{"compound": "a free-standing (100) film of 6 cation layers cut from polar orthorhombic (Pca21) ZrO2", "system": "polar axis c, 1×2 cell, bare, doped with 2 Gd for Zr and 1 O vacancy per 51 Å² cell, dopants in the outermost cation layer", "method": "r²SCAN+rVV10", "remark": "not checked against measurements; the doped film is only metastable", "site-averaged gadolinium effective coordination number": 4.55, "mean Gd bond distance [Å]": 2.225, "average Bader charge of Gd [e]": 2.08, "min. Gd–Gd pair distance [Å]": 4.17, "minimum Gd–oxygen vacancy separation [Å]": 2.11, "average bond vector change in regions remote from the dopants [Å]": 0.03}
{"compound": "a free-standing (-111) film of 6 cation layers cut from monoclinic (P21/c) HfO2", "system": "bare, doped with 2 Gd for Hf and 1 O vacancy per 44 Å² cell, dopants in the second cation layer", "method": "r²SCAN+rVV10", "remark": "not checked against measurements", "site-averaged gadolinium effective coordination number": 7.05, "mean Gd bond distance [Å]": 2.319, "average Bader charge of Gd [e]": 2.12, "min. Gd–Gd pair distance [Å]": 3.68, "minimum Gd–oxygen vacancy separation [Å]": 3.44, "average bond vector change in regions remote from the dopants [Å]": 0.06}